Computed values

OH-terminated amorphous HfO<sub>2</sub> (6.7 OH nm⁻²), reaction O-H* + ZnEt2 → O-ZnEt* + C2H6 (ZnEt2 = diethylzinc), 1.19 nm² cell, gas at 10 Pa | transition-state theory on r²SCAN+rVV10 (remark: not checked against measurements; one patch of a glass that a learned potential made) | E<sub>a</sub> for desorption of the gaseous product (Arrhenius, 250 °C): 0.20 eV | log10(ν<sub>des</sub> / s⁻¹) of the gaseous product at 250 °C: 14.6 | log10[k<sub>des</sub>(product) (s⁻¹)] at 250 °C: 12.6